DFT results

Formula  Symmetry  Method  Calculated bandgap [eV]
Ti3Mo  Immm  LDA (VWN)  0.00